* YGaAl2N4 in C2/m, (010) surface, 4.6 Å film: r²SCAN surface energy 2.52 J/m²
* orthorhombic Ga5P2As3(100) surface in #44, film thickness 3.9 Å: PBEsol+D3 (remark: doubtful: it includes the strain energy of another functional's geometry) surface energy 0.78 J/m²
* alpha-GaLiO2(11-20) surface, film thickness 7.2 Å: GGA-PBE (remark: doubtful: it includes the strain energy of another functional's geometry) surface energy 1.51 J/m²
* monoclinic GaAlO3 in C2/m, (100) surface, 11.5 Å film: LDA surface energy 0.93 J/m²
* trigonal Cd3S2Se(11-20) surface in #156, film thickness 6.4 Å: LDA (remark: doubtful: it includes the strain energy of another functional's geometry) surface energy 0.49 J/m²
* tetragonal HfCo2Si2(100) surface in #139, film thickness 3.7 Å: GGA-PBE (remark: doubtful: it includes the strain energy of another functional's geometry) surface energy 2.35 J/m²
* orthorhombic Al2InP2As(100) surface in #44, film thickness 8.0 Å: PBE+D3(BJ) (remark: doubtful: it includes the strain energy of another functional's geometry) surface energy 0.94 J/m²
* monoclinic Pb2Si3C5(100) surface in #5, film thickness 15.0 Å: r2SCAN+rVV10 (remark: doubtful: it includes the strain energy of another functional's geometry) surface energy 1.83 J/m²
* AlSb in F-43m, (110) surface, 6.5 Å film: RPBE (remark: doubtful: it includes the strain energy of another functional's geometry) surface energy 0.48 J/m²
* tetragonal MoO2(100) surface, film thickness 11.5 Å: MACE-MPA-0 (machine-learned potential) surface energy 1.12 J/m²
* bcc Ta(111) surface, film thickness 6.6 Å: GGA-PBE (remark: doubtful: it includes the strain energy of another functional's geometry) surface energy 2.80 J/m²; vs lab value: Ta (bcc, Im-3m): mean surface energy 2.9 J/m² (best value, extrapolated to 0 K)
* Fe2PtPd in Pmmm, (110) surface, 6.5 Å film: GGA-PBEsol surface energy 2.05 J/m²
* wurtzite GaN in P63mc, (10-10) surface, 11.2 Å film: PBE+D3 (remark: doubtful: it includes the strain energy of another functional's geometry) surface energy 1.93 J/m²
* monoclinic AlAgSSe(010) surface in #9, film thickness 8.2 Å: PET-OMAD-S+D3(BJ) (machine-learned potential) surface energy 0.70 J/m²
* alpha-quartz SiO2 in P3221, (0001) surface, 5.5 Å film: GGA-PBE (remark: doubtful: it includes the strain energy of another functional's geometry) surface energy 2.29 J/m²; vs lab value: SiO2 (quartz, P3121): mean surface energy 0.78 J/m² (powder)
* rhombohedral Zn4CdSe5(11-20) surface in #160, film thickness 8.1 Å: PBEsol+U (remark: doubtful: it includes the strain energy of another functional's geometry) surface energy 0.36 J/m²
* wurtzite BP(11-20) surface, film thickness 11.2 Å: PBE+D4 surface energy 2.12 J/m²
* rhombohedral NbLiS3(11-20) surface in #161, film thickness 9.5 Å: GGA-PBEsol (remark: doubtful: it includes the strain energy of another functional's geometry) surface energy 0.43 J/m²
* L12 InAg3(111) surface, film thickness 9.8 Å: SevenNet-0 (machine-learned potential) surface energy 0.57 J/m²
* rhombohedral CrAgS2(11-20) surface in #160, film thickness 3.5 Å: SevenNet-l3i5 (machine-learned potential) surface energy 0.33 J/m²
* orthorhombic BiLaBa(010) surface in #44, film thickness 5.2 Å: GGA-PBE surface energy 0.42 J/m²
* L10 CoNi in P4/mmm, (110) surface, 10.3 Å film: GGA-PBEsol surface energy 2.78 J/m²
* orthorhombic NiCoGeSi(010) surface in #31, film thickness 15.9 Å: LDA (remark: doubtful: it includes the strain energy of another functional's geometry) surface energy 2.65 J/m²
* CuBiOTe in P4/nmm, (100) surface, 8.1 Å film: GGA-PBE surface energy 0.25 J/m²